Simulation summary

KBa₃S₃Cl (R3m) | vdW-DF-cx | mean atomic volume: 32.5 Å^3/atom
YSiTe₃ (R3̄) | optB86b-vdW | mean atomic volume: 32.6 Å^3/atom
Pd4HgIn3 (Im-3m) | r²SCAN | mean atomic volume: 17.4 Å^3/atom
Cs₃HgAsS (P6₃mc) | r2SCAN+rVV10 | mean atomic volume: 49.4 Å^3/atom
Li₂SiS₃ (Cmc2₁) | HSE06 | mean atomic volume: 19.5 Å^3/atom
NaLiZnS₂ (I4̄m2) | r²SCAN | mean atomic volume: 18.8 Å^3/atom
LiAlF₄ (C2/c) | r²SCAN | mean atomic volume: 11.7 Å^3/atom
Ba₂AgH₆ (Fm3̄m) | r²SCAN | mean atomic volume: 14.8 Å^3/atom
Er5Sc11O24 (P-1) | GGA-PBEsol | mean atomic volume: 12.5 Å^3/atom
InAsO₄ (I4̄) | HSE06 | mean atomic volume: 19.8 Å^3/atom
Na₂BaHg₃As₃ (P6̄2m) | r²SCAN | mean atomic volume: 28.1 Å^3/atom
ordered In₀.₅Al₀.₅S (C2/c) | r²SCAN | mean atomic volume: 24.8 Å^3/atom